Calculated properties

Q: What does DFT-HSE06 give for cubic NaLi2Sb (Fm-3m, no. 225)?
A: The electronic contribution to the dielectric constant is 7.99, the minimum optical phonon frequency at q = 0 is 140 1/cm and the ω_max(Γ) with LO–TO splitting is 310 1/cm.

Q: What does DFT-r2SCAN give for SrZn2As2 (P-3m1)?
A: The electronic contribution to the dielectric constant is 10.73.

Task: estimate the DFT-r2SCAN result for hexagonal La3AgSiS7 (P63, no. 173).
Answer: electronic contribution to the dielectric constant 6.50, minimum optical phonon frequency at q = 0 35 1/cm, ω_max(Γ) with LO–TO splitting 560 1/cm and average frequency of the IR-active modes 136 1/cm

Q: What does DFT-r2SCAN give for rhombohedral NaAsF6 (R3, no. 146)?
A: The electronic contribution to the dielectric constant is 1.75, the minimum optical phonon frequency at q = 0 is 70 1/cm and the ω_max(Γ) with LO–TO splitting is 744 1/cm.

Task: estimate the DFT-r2SCAN result for orthorhombic LaPS (Pnma, no. 62).
Answer: electronic contribution to the dielectric constant 9.25, minimum optical phonon frequency at q = 0 44 1/cm and ω_max(Γ) with LO–TO splitting 443 1/cm

Q: What does DFT-r2SCAN give for demicheleite-(I) (BiSI)?
A: The electronic contribution to the dielectric constant is 8.68.

Task: estimate the DFT-r2SCAN result for rhombohedral WO3 (R3, no. 146).
Answer: electronic contribution to the dielectric constant 4.41, lowest optic-mode frequency ω_opt,min 50 1/cm, ω_max(Γ) with LO–TO splitting 1004 1/cm, maximum refractive index n over all polarization directions 2.10 and largest principal Born effective charge of W 12.43 e
In the lab, WO3 (P21/c) shows an electronic permittivity of 5 (300 K).

Q: What does DFT-r2SCAN give for AlB2P3O12 (C2)?
A: The electronic contribution to the dielectric constant is 2.39, the minimum optical phonon frequency at q = 0 is 68 1/cm and the ω_max(Γ) with LO–TO splitting is 1262 1/cm.

Task: estimate the DFT-r2SCAN result for pyrochlore AlF3.
Answer: electronic contribution to the dielectric constant 1.69

Task: estimate the DFT-r2SCAN result for rhombohedral NaGeBO4 (R3c, no. 161).
Answer: electronic contribution to the dielectric constant 2.40

Task: estimate the DFT-r2SCAN result for CaBr2 (Pnma).
Answer: electronic contribution to the dielectric constant 3.60, lowest optic-mode frequency ω_opt,min 50 1/cm and phonon ω_max 236 1/cm

Q: What does DFT-r2SCAN give for In2AlF9 (P321)?
A: The electronic contribution to the dielectric constant is 1.98, the minimum optical phonon frequency at q = 0 is 32 1/cm, the ω_max(Γ) with LO–TO splitting is 722 1/cm and the average frequency of the IR-active modes is 126 1/cm.

Q: What does DFT-r2SCAN give for tetragonal AgGaGeSe4 (I-4, no. 82)?
A: The electronic contribution to the dielectric constant is 7.56, the minimum optical phonon frequency at q = 0 is 49 1/cm and the ω_max(Γ) with LO–TO splitting is 286 1/cm.

Q: What does DFT-r2SCAN give for orthorhombic AsTe2O6F (Pmn21, no. 31)?
A: The electronic contribution to the dielectric constant is 3.85.

Q: What does DFT-r2SCAN give for monoclinic NaTe2O6 (P2, no. 3)?
A: The electronic contribution to the dielectric constant is 3.57, the lowest optic-mode frequency ω_opt,min is -45 1/cm and the ω_max(Γ) with LO–TO splitting is 776 1/cm.

Task: estimate the DFT-r2SCAN result for trigonal Rb2ZrF6 (P-3m1, no. 164).
Answer: electronic contribution to the dielectric constant 2.16, lowest optic-mode frequency ω_opt,min 42 1/cm, ω_max(Γ) with LO–TO splitting 582 1/cm, maximum refractive index n over all polarization directions 1.47 and largest principal Born effective charge of Zr 4.43 e